Simulation summary

- Ir (space group Fm-3m, cubic), I randomly substituted for Ir, defect-to-lattice-site ratio 2.9:100: PBEsol density 22.1 g/cm³, volume change from the perfect crystal with as many sites (uncertain by 0.5 points or more) 1.6 %
- ferroelectric LiNbO3, Ir-for-Li substitution (Ir_{Li}), Δμi = 0 for all elements, relative to the elemental phases: HSE06 (remark: an unsure finite-size correction; a hybrid suits this metal reservoir poorly; not checked against measurements) formation energy with Fermi level at valence band top (charge +6) -7.76 eV
- SiH3Cl* → SiH2Cl* + H* over Si-terminated NbSi2(10-12) in the presence of 3.9 N(CH3)2 per nm², slab area 1.53 × 10⁻¹⁴ cm² per cell: RPBE//rev-vdW-DF2 (remark: not checked against measurements; an adsorbed state may be short-lived) reaction energy (each species adsorbed separately) -0.08 eV
- H interstitial in amorphous In-Hf-Zn-O (In:Hf:Zn = 3:1:2), sample #2 (145 atoms), Fermi level at the CBM, relative to ½H2: r2SCAN (remark: a learned potential made the glass; the activation energy is too high, to judge by measurements on In-Ga-Zn oxides) lowest formation energy plus long-range migration barrier (charge +1) 0.29 eV